Relaxed structures from a DFT study of these cases:
- (2,4-dimethylpentadienyl)(ethylcyclopentadienyl)ruthenium adsorbed on a full inhibitor layer of 3-hexyne (bound by hexyne → C6H9* + ½ H2; 2.7 per nm²) on bare Cu(111)
- the reaction Ru(EtCp)(dmpd) → C14H19Ru* + H* (by C-H scission; Ru(EtCp)(dmpd) = (2,4-dimethylpentadienyl)(ethylcyclopentadienyl)ruthenium) at a full inhibitor layer of 3-hexyne (bound by hexyne → C6H9* + ½ H2; 2.7 per nm²) on bare Cu(111)
- the reaction Ru(EtCp)(dmpd) → Ru(dmpd)* + EtCp* (Ru(EtCp)(dmpd) = (2,4-dimethylpentadienyl)(ethylcyclopentadienyl)ruthenium) at a full inhibitor layer of 3-hexyne (bound by hexyne → C6H9* + ½ H2; 2.7 per nm²) on bare Cu(111)
- (2,4-dimethylpentadienyl)(ethylcyclopentadienyl)ruthenium adsorbed on a full inhibitor layer of 3-hexyne (bound by hexyne → C6H9* + ½ H2; 2.7 per nm²), less one molecule per cell, on bare Cu(111)
- the reaction Ru(EtCp)(dmpd) → C14H19Ru* + H* (by C-H scission; Ru(EtCp)(dmpd) = (2,4-dimethylpentadienyl)(ethylcyclopentadienyl)ruthenium) at a full inhibitor layer of 3-hexyne (bound by hexyne → C6H9* + ½ H2; 2.7 per nm²), less one molecule per cell, on bare Cu(111)

They can include metastable forms and reference structures, such as a clean host or a free molecule. Learned potentials proposed many of the starting structures, and made any amorphous part.

A slab (C18Cu108H27), relaxed in r2SCAN+rVV10 with the first 54 atoms held:
153
Lattice="13.0813 0 0 -6.5407 11.3288 0 0 0 25" pbc="T T F"
Cu 2.907 0 6
Cu 7.267 0 6
Cu 11.628 0 6
Cu 0.727 1.259 6
Cu 5.087 1.259 6
Cu 9.448 1.259 6
Cu -1.454 2.518 6
Cu 2.907 2.518 6
Cu 7.267 2.518 6
Cu 0.727 3.776 6
Cu 5.087 3.776 6
Cu 9.448 3.776 6
Cu -1.454 5.035 6
Cu 2.907 5.035 6
Cu 7.267 5.035 6
Cu -3.634 6.294 6
Cu 0.727 6.294 6
Cu 5.087 6.294 6
Cu -1.454 7.553 6
Cu 2.907 7.553 6
Cu 7.267 7.553 6
Cu -3.634 8.811 6
Cu 0.727 8.811 6
Cu 5.087 8.811 6
Cu -5.814 10.07 6
Cu -1.453 10.07 6
Cu 2.907 10.07 6
Cu 1.454 0 8.056
Cu 5.814 0 8.056
Cu 10.174 0 8.056
Cu -0.727 1.259 8.056
Cu 3.634 1.259 8.056
Cu 7.994 1.259 8.056
Cu 1.454 2.518 8.056
Cu 5.814 2.518 8.056
Cu 10.174 2.518 8.056
Cu -0.727 3.776 8.056
Cu 3.634 3.776 8.056
Cu 7.994 3.776 8.056
Cu -2.907 5.035 8.056
Cu 1.454 5.035 8.056
Cu 5.814 5.035 8.056
Cu -0.727 6.294 8.056
Cu 3.634 6.294 8.056
Cu 7.994 6.294 8.056
Cu -2.907 7.553 8.056
Cu 1.454 7.553 8.056
Cu 5.814 7.553 8.056
Cu -5.087 8.811 8.056
Cu -0.727 8.811 8.056
Cu 3.634 8.811 8.056
Cu -2.907 10.07 8.056
Cu 1.454 10.07 8.056
Cu 5.814 10.07 8.056
Cu 4.367 -0.001 10.105
Cu 2.191 1.229 10.107
Cu 6.522 1.247 10.119
Cu 10.901 1.24 10.077
Cu 0.016 2.506 10.113
Cu 4.381 2.53 10.126
Cu 8.737 2.502 10.074
Cu -2.151 3.774 10.112
Cu 2.164 3.762 10.086
Cu 6.537 3.773 10.069
Cu 0 5.022 10.148
Cu 4.318 5.039 10.124
Cu 8.709 5.014 10.107
Cu -2.167 6.259 10.096
Cu 2.171 6.293 10.085
Cu 6.529 6.275 10.138
Cu 0.001 7.53 10.101
Cu 4.36 7.526 10.115
Cu 8.691 7.527 10.115
Cu -2.191 8.807 10.087
Cu 2.168 8.819 10.073
Cu 6.542 8.774 10.111
Cu -4.355 10.066 10.11
Cu -0.03 10.085 10.119
Cu 4.355 10.063 10.077
Cu 2.143 11.323 10.121
Cu 6.53 11.3 10.08
Cu 0.751 1.167 12.115
Cu 9.476 1.247 12.123
Cu 11.636 2.435 12.106
Cu 2.912 2.513 12.083
Cu 7.318 2.516 12.06
Cu 9.488 3.73 12.116
Cu -3.6 6.25 12.099
Cu -1.47 7.543 12.085
Cu 2.879 7.621 12.107
Cu -3.669 8.754 12.114
Cu 0.719 8.826 12.081
Cu 5.05 8.845 12.101
Cu 7.278 10.049 12.117
Cu 2.906 10.084 12.122
Cu 5.095 11.3 12.134
Cu 7.276 0.004 12.236
Cu 5.081 1.37 12.214
Cu 0.724 3.616 12.226
Cu 5.114 3.858 12.159
Cu 2.802 5.035 12.171
Cu 7.354 4.955 12.167
Cu 4.951 6.334 12.229
Cu 0.747 6.401 12.183
Cu -1.514 9.972 12.199
Cu -3.576 11.308 12.198
Cu -1.453 5.015 12.27
Cu 7.239 7.541 12.258
C 0.049 4.809 13.706
C 5.964 5.021 13.682
C 1.386 5.083 13.662
C -2.086 11.317 13.691
C 5.787 0.192 13.778
C 6.285 6.333 13.762
C 7.026 0.102 14.374
C -1.118 4.961 14.43
C 6.938 7.383 14.378
H 7.579 1.025 14.538
H 6.377 8.3 14.546
H -1.728 4.082 14.619
H 4.882 3.492 14.745
H 2.949 7.167 14.741
H -4 11.158 14.676
H -0.941 7.07 14.83
H 0.405 9.329 14.829
C 3.587 0.004 14.946
H 6.605 3.466 14.947
C 5.745 4.148 14.911
H 3.133 4.7 14.867
H 8.655 6.235 14.931
C 2.15 5.161 14.978
H -4.18 7.985 15.032
H 2.018 10.04 14.971
C 0.954 10.221 15.138
C 8.181 7.182 15.198
C -1.348 6.168 15.297
H 3.63 1.009 15.381
C 2.319 6.607 15.441
H -2.407 6.33 15.485
H 1.357 7.117 15.498
H -2.413 9.308 15.487
H 1.605 4.585 15.736
C -2.495 10.29 15.96
C 5.61 4.894 16.231
H 4.84 5.664 16.171
H 0.803 10.364 16.215
H -0.852 6.036 16.267
H 7.941 7.163 16.269
H 2.785 6.642 16.428
H -1.517 10.544 16.37
H 6.546 5.382 16.503
H -3.205 10.216 16.786
H 5.343 4.204 17.034

A slab (C32Cu108H47Ru), relaxed in r2SCAN+rVV10 with the first 54 atoms held:
188
Lattice="13.0813 0 0 -6.5407 11.3288 0 0 0 27.5" pbc="T T F"
Cu 2.907 0 6
Cu 7.267 0 6
Cu 11.628 0 6
Cu 0.727 1.259 6
Cu 5.087 1.259 6
Cu 9.448 1.259 6
Cu -1.454 2.518 6
Cu 2.907 2.518 6
Cu 7.267 2.518 6
Cu 0.727 3.776 6
Cu 5.087 3.776 6
Cu 9.448 3.776 6
Cu -1.454 5.035 6
Cu 2.907 5.035 6
Cu 7.267 5.035 6
Cu -3.634 6.294 6
Cu 0.727 6.294 6
Cu 5.087 6.294 6
Cu -1.454 7.553 6
Cu 2.907 7.553 6
Cu 7.267 7.553 6
Cu -3.634 8.811 6
Cu 0.727 8.811 6
Cu 5.087 8.811 6
Cu -5.814 10.07 6
Cu -1.453 10.07 6
Cu 2.907 10.07 6
Cu 1.454 0 8.055
Cu 5.814 0 8.055
Cu 10.174 0 8.055
Cu -0.727 1.259 8.055
Cu 3.634 1.259 8.055
Cu 7.994 1.259 8.055
Cu 1.454 2.518 8.055
Cu 5.814 2.518 8.055
Cu 10.174 2.518 8.055
Cu -0.727 3.776 8.055
Cu 3.634 3.776 8.055
Cu 7.994 3.776 8.055
Cu -2.907 5.035 8.055
Cu 1.454 5.035 8.055
Cu 5.814 5.035 8.055
Cu -0.727 6.294 8.055
Cu 3.634 6.294 8.055
Cu 7.994 6.294 8.055
Cu -2.907 7.553 8.055
Cu 1.454 7.553 8.055
Cu 5.814 7.553 8.055
Cu -5.087 8.811 8.055
Cu -0.727 8.811 8.055
Cu 3.634 8.811 8.055
Cu -2.907 10.07 8.055
Cu 1.454 10.07 8.055
Cu 5.814 10.07 8.055
Cu -2.194 8.796 10.047
Cu 2.148 1.246 10.088
Cu 6.534 1.246 10.124
Cu 10.92 1.239 10.084
Cu 0.03 2.518 10.145
Cu 4.349 2.502 10.057
Cu 8.7 2.512 10.096
Cu -2.145 3.781 10.107
Cu 2.17 3.776 10.085
Cu 6.548 3.763 10.107
Cu 0.009 5.035 10.129
Cu 8.721 5.023 10.072
Cu -2.206 6.266 10.138
Cu 2.19 6.289 10.074
Cu 6.534 6.273 10.118
Cu -0.002 7.536 10.093
Cu 4.374 7.526 10.103
Cu 8.69 7.529 10.107
Cu 2.181 8.804 10.075
Cu 6.552 8.798 10.136
Cu -4.399 10.048 10.087
Cu -0.004 10.087 10.099
Cu 4.368 10.077 10.104
Cu -2.2 11.326 10.089
Cu 2.152 11.315 10.097
Cu 6.538 11.326 10.137
Cu 4.362 5.012 10.188
Cu 9.485 1.245 12.042
Cu 4.972 1.192 12.124
Cu -1.44 2.504 12.098
Cu 2.861 2.496 12.051
Cu 9.506 3.761 12.075
Cu 7.317 4.93 12.127
Cu 0.786 6.428 12.141
Cu -1.483 7.596 12.076
Cu 2.928 7.59 12.099
Cu -3.649 8.801 12.075
Cu 0.73 8.85 12.095
Cu 5.08 8.804 12.105
Cu -1.499 10.035 12.073
Cu 2.919 10.053 12.107
Cu -3.679 11.291 12.072
Cu 7.357 2.508 12.227
Cu 5.1 3.654 12.154
Cu 2.868 5.031 12.169
Cu -1.44 5.104 12.237
Cu 9.373 6.285 12.195
Cu 7.249 7.611 12.249
Cu 0.746 11.296 12.238
Cu 5.118 11.305 12.231
Cu 0.719 1.224 12.29
Cu 0.731 3.709 12.255
Cu 5.074 6.255 12.251
Cu 7.241 10.096 12.254
C 5.747 2.264 13.675
C 0.083 5.043 13.731
C 1.437 5.115 13.651
C 7.723 6.077 13.689
C 6.69 1.302 13.762
C 6.432 6.608 13.789
H 4.318 10.371 14.103
H 3.209 0.815 14.198
H 10.734 1.42 14.158
H -1.132 2.795 14.183
C 7.262 0.208 14.38
C -1.069 5.468 14.37
H -4.13 9.561 14.433
H 8.333 0.244 14.578
C 11.67 1.81 14.563
H 9.184 3.846 14.572
H 3.351 5.134 14.615
H 4.661 7.438 14.604
Ru 0.175 0.332 14.748
H -1.818 4.736 14.656
H -3.471 6.279 14.704
H -2.005 7.415 14.693
H 4.11 3.012 14.793
C 5.471 6.73 14.763
H -0.257 7.411 14.79
H -1.118 10.506 14.836
C 2.497 0.431 14.919
C 5.198 2.962 14.903
H 5.533 4.001 14.861
C 2.297 5.149 14.905
C 8.607 5.914 14.909
C -1.145 6.827 15.025
H 5.372 9.349 15.036
H 0.338 9.521 15.024
C -4.462 10.39 15.046
C 5.03 10.386 14.97
H 2.104 7.283 15.181
C -0.073 10.524 15.158
C 8.716 4.457 15.356
H 7.737 4.016 15.548
H 2.112 4.23 15.473
H 8.22 6.528 15.729
C 2.035 6.369 15.779
H 2.52 9.527 15.906
C 1.894 1.173 15.951
C 11.889 1.593 15.955
H 7.049 8.316 15.98
C 5.486 6.067 16.11
H -1.221 6.724 16.115
H 2.039 2.222 16.151
C 5.55 2.333 16.245
H -0.002 3.384 16.152
H 1.048 6.329 16.235
C -5.283 10.278 16.195
H -0.043 10.758 16.23
C 4.227 10.779 16.168
H 5.084 1.351 16.345
H 9.318 4.371 16.265
H 4.632 5.404 16.273
H 6.39 5.486 16.284
H 6.629 2.209 16.364
H 2.771 6.434 16.582
C 1.117 0.252 16.739
C 10.966 0.679 16.66
C 3.224 9.807 16.697
C -0.649 2.748 16.758
C 7.277 9.017 16.787
H 5.425 6.836 16.89
H 3.71 8.875 17.006
H 5.187 2.961 17.061
H -1.495 3.364 17.088
H -3.849 8.187 17.244
H 6.337 9.221 17.309
H 10.427 1.054 17.529
H 2.658 10.205 17.542
H 0.569 0.475 17.641
H -0.109 2.445 17.658
C -4.793 8.395 17.753
H 7.909 7.455 18.161
H -4.581 9.068 18.586
